Calculated properties

[r²SCAN] Pb2NbTaO6 (P4/mmm, #123), 4 GPa: lattice parameter a = 4.031 Å, c-axis length = 8.075 Å, volumetric mass density = 9.924 g/cm³, average nearest-neighbour interatomic distance = 2.167 Å, shortest O–neighbor distance in the first coordination shell = 1.991 Å, maximum first-shell bond length around oxygen = 2.046 Å
[HSE] TaMo2WTe8 (Imm2): electronic density of states near the Fermi level (within about 0.4 eV) = 0.213 states/eV per atom
[r²SCAN] NiPd4In (Cmmm), at 6 GPa: magnetization M = 0.18 μB/atom
[r²SCAN] CaAg2Ge2 (I4/mmm, #139), under biaxial strain of +1.5% in the (001) plane: electronic density of states near the Fermi level (within about 0.2 eV) = 0.284 states/eV per atom, strain energy per atom = 2.736 meV/atom, mean in-plane stress σ_∥ (positive = tensile) = 1.475 GPa